First-principles data

Crystal & Case & Functional & Remark & Cation–anion polar displacement along the film normal in cation plane 7 [angstrom] & Cation–anion polar displacement along the film normal in cation plane 8 [angstrom] & Cation–anion polar displacement along the film normal in cation plane 9 [angstrom] & Cation–anion polar displacement along the film normal in cation plane 10 [angstrom] & Cation–anion polar displacement along the film normal in cation plane 11 [angstrom] & Cation–anion polar displacement along the film normal in cation plane 12 [angstrom] \\
\hline
P4mm BaTiO$_3$(001) ferroelectric capacitor with RuO$_2$-terminated SrRuO$_3$(001) top and bottom electrodes in short circuit & 25 cation planes thick, ending in BaO, cubic perovskite SrRuO3 strained to fit the film, abrupt single-domain model, planes counted from the interface that the polarization points away from & r²SCAN+rVV10 & not checked against measurements & 0.09 & 0.11 & 0.09 & 0.11 & 0.09 & 0.11 \\
metal-ferroelectric-metal stack of (001)-oriented P4mm PbTiO$_3$ and Pt(001) electrodes at zero bias & 17 cation planes thick, ending in TiO2, fcc Pt strained to fit the film, abrupt single-domain model, with Hf in place of all the outermost cations at its top interface, polarized away from the top interface, planes counted from the interface that the polarization points away from & r²SCAN+rVV10 & not checked against measurements & 0.34 & 0.48 & 0.34 & 0.48 & 0.34 & 0.47 \\